Ta2Pd4Hg3 (C2/m) by WC => density of states within about 0.2 eV of the Fermi energy 0.609 states/eV per atom
Al2CoMnNi2Ti2 (No. 115) by DFT-PBEsol => ρ 6.488 g/cm³, average nearest-neighbour interatomic distance 2.510 angstrom, unit cell dimension a 4.091 angstrom, c 5.824 angstrom, mean distance d_avg of the 8 nearest atoms from the Ni site 2.511 angstrom
Cr-W-Pt compound CrWPt6 (No. 187) by DFT-r2SCAN => Debye temperature from elastic constants 289.9 K
silver thallium niobium oxide (Ag2TlNbO4) (No. 121) by MS-PBEl => theoretical energy band gap 2.14 eV
chromium titanium aluminium carbide (TiCr2AlC2) (No. 194), +2% strain along [0001], no Poisson relaxation by DFT-PBEsol => average nearest-neighbour interatomic distance 2.109 angstrom, distance from carbon to the closest atom in its first coordination shell 1.950 angstrom, largest C–ligand distance in the first coordination shell 2.138 angstrom
NaAu3MnTe4 (P-43m), on the lattice of NaAu3TiTe4 by DFT-HSE06 => net magnetic moment μ 0.35 Bohr magnetons per atom
calcium scandium gold sulfide (Ca2ScAuS6) (No. 225) by DFT-PBEsol => density of states within about 0.2 eV of the Fermi energy 0.551 states/eV per atom
Na2PtS2 (Immm), +0.8% uniaxial strain along [010] by DFT-r2SCAN => theoretical smallest valence-to-conduction band gap at the same k-point 1.775 eV
Fr2HfH6 (P-3m1) by DFT-PBEsol => cell volume per atom 19.2 Å³/atom
MgCd4S4Te (R3m) by r²SCAN+SOC => theoretical energy band gap 0.16 eV
Fe-Pt-Al compound Fe3Pt12Al (No. 123) by optB88-vdW (remark: not the ground state) => density of states within about 0.4 eV of the Fermi energy 1.010 states/eV per atom, spin polarisation near the Fermi level -31.80 %, largest local spin magnetic moment μ_spin 3.141 μB
molybdenum titanium nitride (MoTi4N5) (No. 139), lattice fixed to that of HfTi4N5 by DFT-r2SCAN => theoretical energy band gap 0.00 eV
Ge3Cl2Br4 (P-3m1) by r²SCAN+rVV10 (remark: doubtful) => mh* (harmonic average over directions) 3.429 m0
Sc-Rh-Sn compound ScRhSn (No. 62) by DFT-PBEsol => density of states within about 0.4 eV of the Fermi energy 0.516 states/eV per atom, isotropic shear modulus μ (Hill approximation) 37.17 GPa, Young's modulus (Voigt–Reuss–Hill average) 100.6 GPa, Hill-averaged Poisson ratio 0.353, polycrystalline longitudinal elastic wave velocity vl 4.584 km/s, transverse elastic wave velocity in the polycrystal 2.182 km/s
GeMg2O4Pb (No. 25) by r²SCAN+rVV10 (remark: doubtful: the gap is so narrow that the bands may be crossed or inverted) => theoretical energy band gap 0.11 eV
indium gallium telluride (In3GaTe4), two-dimensional structure, +0.75% uniaxial strain along the shortest lattice vector by DFT-PBEsol => strain energy per atom 0.283 meV per atom, 2D uniaxial stress σ (positive in tension) 0.333 N/m